DFT results

Formula  Space group  System  observed  Method  Remark  Result
ordered Ba0.5Ca0.5ZrO3  #44  under +1.5% shear between [001] and [010]  -  PET-OMat-S+D3(BJ) (machine-learned potential)  -  ΔE vs. the undeformed cell 0.807 meV atom⁻¹; τ 1.225 GPa
ordered Sr0.5Ca0.5TiO3  #65  +2% biaxial strain parallel to (001)  -  HSE03  -  calculated direct gap E_g,dir 3.302 eV
MgSnN2  #122  -  -  GGA-PBEsol  -  bulk modulus B_0 129 GPa
GaAsP2S6  P21  -  -  rev-vdW-DF2  -  heat of formation -0.28 eV per atom
Ge3HfTi2O9  P4mm  -  -  RPBE  -  directionally averaged hole effective mass (harmonic mean) 0.793 mₑ
NbRuCo  #74  +2% biaxial strain parallel to (100)  -  r²SCAN  -  D(E) averaged from about 0.2 eV below to about 0.2 eV above E_F 1.368 states/eV per atom; ΔE vs. the undeformed cell 14.41 meV atom⁻¹; mean in-plane stress (negative in compression) 7.822 GPa
ordered MgS0.5Te0.5  #156  +1% biaxial strain parallel to (11-20)  -  MACE-MPA-0+D3(BJ) (machine-learned potential)  -  lowest optical phonon frequency at Γ (imaginary shown as negative) 58.74 cm-1
TaCu  P4/mmm  -  -  PW91  -  D(E) averaged from about 0.2 eV below to about 0.2 eV above E_F 0.862 states/eV per atom; average Fermi velocity 5.049 10⁵ m/s
beta′-MoO3  -  -  -  GGA-PBEsol  -  minimum distance from O to its nearest neighbors 1.730 Å; maximum first-shell bond length around oxygen 1.904 Å
SrMg  #221  using the SrHg cell parameters  -  PBE+D3  -  D(E) averaged from about 0.2 eV below to about 0.2 eV above E_F 0.719 states/eV per atom; average Fermi velocity 5.475 10⁵ m/s
TiO2  #62  -  TiO2 (rutile, P42/mnm): highest zone-centre phonon 826 cm⁻¹ (single crystal, B2g mode)  GGA-PBEsol  without LO-TO splitting  highest optical phonon frequency at Γ 1007 cm-1
Hf3Pd  #194  at a pressure of 5 GPa  -  PW91  -  D(E) averaged from about 0.2 eV below to about 0.2 eV above E_F 1.049 states/eV per atom
CaZnCl4  -  2D sheet, biaxial strain ε_∥ = +1.5%  -  GGA-PBE  -  ionization potential (IP) 7.88 eV
ordered Hf0.5Zr0.5WSi2  #6  -  -  r²SCAN  -  calculated density 9.936 g/cm^3; mean distance to the closest neighbouring atom 2.555 Å; length of lattice vector a 6.236 Å; lattice parameter b 4.039 Å; lattice parameter c 9.954 Å; conventional unit-cell parameter β 91.78 deg
CuInNCl  R3m  -  -  PBE+D3(BJ)  -  length of lattice vector a 3.474 Å; lattice parameter c 17.72 Å; calculated density 6.129 g/cm^3; mean distance to the closest neighbouring atom 2.319 Å
B4N3P  #187  -  -  GFN1-xTB (tight binding)  doubtful: it relaxed to a cell whose proportions differ from the given one's by over 8%  lowest optical phonon frequency at Γ (imaginary shown as negative) -728.1 cm-1